Computed values

Within transition-state theory on rev-vdW-DF2//r²SCAN+rVV10, the reaction [C2H4S2]H* + MoO2Cl2 → [C2H4S2]MoO2Cl* + HCl at a full inhibitor layer of 1,2-ethanedithiol (bound by ethanedithiol + NH2* → C2H5S2* + NH3; 3.4 per nm²), less one molecule per cell, on amorphous Si3N4 with 4.3 NH2 and 4.3 NH per nm² (1.16 nm² cell, gas at 10 Pa) (remark: not checked against measurements; its edge-sharing tetrahedra may be unusually reactive; one patch of a glass that a learned potential made; the reference layer relaxed to a lower form; the slab has a lower form; with estimated vibrations) is found to have a log10 of the site-normalised net rate (s⁻¹) at 250 °C, parallel reactions not considered of -2.7, a log10 of the site-normalised net rate (s⁻¹) at 400 °C, parallel reactions not considered of -2.2 and a log10 of the site-normalised net rate (s⁻¹) at 550 °C, parallel reactions not considered of -1.9.
Within transition-state theory on optB88-vdW//r²SCAN+rVV10, the reaction [C6H5N]H* + Mo(NtBu)2(NMe2)2 → [C6H5N]Mo(NtBu)2(NMe2)* + HNMe2 (Mo(NtBu)2(NMe2)2 = bis(tert-butylimido)bis(dimethylamido)molybdenum) at a full inhibitor layer of aniline (bound by aniline → C6H6N* + ½ H2; 2.0 per nm²) on clean (110) surface of tungsten (1.48 nm² slab cell, gas phase at 10 Pa) (remark: not checked against measurements; from a constrained structure, not a true saddle; with estimated vibrations) is found to have a log10 of the site-normalised net rate (s⁻¹) at 150 °C, parallel reactions not considered of 4.0, a log10 of the site-normalised net rate (s⁻¹) at 250 °C, parallel reactions not considered of 2.5 and a log10 of the site-normalised net rate (s⁻¹) at 350 °C, parallel reactions not considered of 1.1.
The reaction O-H* + MoCl5 → O-MoCl4* + HCl at a full inhibitor layer of CF3COOH (bound by CF3COOH + OH* → C2O2F3* + H2O; 3.4 per nm²), less one molecule per cell, on a-SiO₂ with an OH site density of 4.1 sites/nm² (1.45 nm² slab cell, gas phase at 10 Pa) was studied in transition-state theory on HSE06-D3(BJ)//r²SCAN+rVV10 (remark: not checked against measurements; one patch of a glass that a learned potential made; the slab has a lower form; with estimated vibrations), where its log10 of the site-normalised net rate (s⁻¹) at 250 °C, parallel reactions not considered equals -4.5, its log10 of the site-normalised net rate (s⁻¹) at 400 °C, parallel reactions not considered equals -3.7 and its log10 of the site-normalised net rate (s⁻¹) at 550 °C, parallel reactions not considered equals -3.2.
The reaction [C4H10O3P]* + Mo(CO)6 → [C4H10O3P]Mo(CO)5* + CO at a full inhibitor layer of butylphosphonic acid (bound by BuPO3H2 + OH* → PC4H10O3* + H2O; 5.4 per nm²), less one molecule per cell, on a-Al₂O₃ with an OH site density of 7.2 sites/nm² (1.11 nm² slab cell, gas phase at 10 Pa) was studied in transition-state theory on rev-vdW-DF2//r²SCAN+rVV10 (remark: not checked against measurements; no saddle was found; one patch of a glass that a learned potential made; the products lie above the transition state; the reference layer relaxed to a lower form; the slab has a lower form; with estimated vibrations), where its log10 of the site-normalised net rate (s⁻¹) at 150 °C, parallel reactions not considered equals -17.4, its log10 of the site-normalised net rate (s⁻¹) at 250 °C, parallel reactions not considered equals -14.1 and its log10 of the site-normalised net rate (s⁻¹) at 350 °C, parallel reactions not considered equals -11.8.
The reaction O-H* + SiMe3(NMe2) → O-SiMe3* + HNMe2 (SiMe3(NMe2) = (dimethylamino)trimethylsilane) on m-HfO₂(-111) with surface hydroxyls present as bridging OH (2.3 nm⁻²) and terminal OH (2.3 nm⁻²) (1.31 nm² slab cell, gas phase at 10 Pa) was studied in transition-state theory on r²SCAN+rVV10 (remark: this method missed its lab check on sticking probabilities; the adsorbed and transition states count from slightly different forms of the surface; the reference surface relaxed to a lower form), where its log10 of the site-normalised net rate (s⁻¹) at 150 °C, parallel reactions not considered equals 0.5, its log10 of the site-normalised net rate (s⁻¹) at 250 °C, parallel reactions not considered equals -0.2, its log10 of the site-normalised net rate (s⁻¹) at 350 °C, parallel reactions not considered equals -0.7 and its log10 of the site-normalised net rate (s⁻¹) at 450 °C, parallel reactions not considered equals -1.0.
Within transition-state theory on rev-vdW-DF2//r²SCAN+rVV10, the reaction [C6H6N]* + Ru(PhEt)(Et-chd) → [C6H6N]Ru(PhEt)* + Et-chd (Ru(PhEt)(Et-chd) = (1-ethyl-1,4-cyclohexadiene)(ethylbenzene)ruthenium) at a full inhibitor layer of aniline (bound by aniline → C6H6N* + ½ H2; 4.5 per nm²) on bare TiN(100) (1.78 nm² cell, gas at 10 Pa) (remark: not checked against measurements; from a constrained structure, not a true saddle; its electronic state is in doubt; the final products' energy is unknown; with estimated vibrations) is found to have a log10 of the site-normalised net rate (s⁻¹) at 150 °C, parallel reactions not considered of -73.3, a log10 of the site-normalised net rate (s⁻¹) at 250 °C, parallel reactions not considered of -59.5 and a log10 of the site-normalised net rate (s⁻¹) at 350 °C, parallel reactions not considered of -50.2.
The reaction Ru(tmm)(CO)3 → C7H5O3Ru* + H* (by C-H scission; Ru(tmm)(CO)3 = tricarbonyl(trimethylenemethane)ruthenium) at a full inhibitor layer of butanal (bound by butanal → C4H7O* + ½ H2; 3.8 per nm²) on bare Ru(0001) (1.57 nm² cell, gas at 10 Pa) was studied in transition-state theory on rev-vdW-DF2//r²SCAN+rVV10 (remark: not checked against measurements; assumes that the H is carried off; the inhibitors move aside, over an unknown barrier; with estimated vibrations), where its log10 of the site-normalised net rate (s⁻¹) at 150 °C, parallel reactions not considered equals -8.5, its log10 of the site-normalised net rate (s⁻¹) at 250 °C, parallel reactions not considered equals -7.1 and its log10 of the site-normalised net rate (s⁻¹) at 350 °C, parallel reactions not considered equals -6.1.
Within transition-state theory on HSE06-D3(BJ)//r²SCAN+rVV10, the reaction O-[C3H9Si]* + Ru(EtCp)2 → O-Ru(EtCp)* + [C3H9Si]EtCp (Ru(EtCp)2 = bis(ethylcyclopentadienyl)ruthenium) at a full inhibitor layer of (dimethylamino)trimethylsilane (bound by SiMe3(NMe2) + H* → SiC3H9* + C2H7N; 3.4 per nm²) on a-InGaZnO₄ with an OH site density of 6.9 sites/nm² (1.16 nm² slab cell, gas phase at 10 Pa) (remark: not checked against measurements; crowded by its periodic images; from a constrained structure, not a true saddle; one patch of a glass that a learned potential made; the final products' energy is unknown; the slab has a lower form; with estimated vibrations) is found to have a log10 of the site-normalised net rate (s⁻¹) at 150 °C, parallel reactions not considered of -72.6, a log10 of the site-normalised net rate (s⁻¹) at 250 °C, parallel reactions not considered of -59.0 and a log10 of the site-normalised net rate (s⁻¹) at 350 °C, parallel reactions not considered of -49.8.
The reaction [C4H4N]* + MoCl5 → Cl* + [C4H4N]MoCl4* at a full inhibitor layer of pyrrole (bound by pyrrole → C4H4N* + ½ H2; 4.6 per nm²) on bare Mo(110) (1.54 nm² cell, gas at 10 Pa) was studied in transition-state theory on r²SCAN+rVV10 (remark: not checked against measurements; an unconfirmed saddle; each molecule is taken to wait as the bound ion; the adsorbed precursor is ionized, so this holds only at about one per cell; the product can fall back, so it assumes a further step that takes 1 s; with estimated vibrations), where its log10 of the site-normalised net rate (s⁻¹) at 250 °C, parallel reactions not considered equals -6.5, its log10 of the site-normalised net rate (s⁻¹) at 400 °C, parallel reactions not considered equals -5.3 and its log10 of the site-normalised net rate (s⁻¹) at 550 °C, parallel reactions not considered equals -4.7.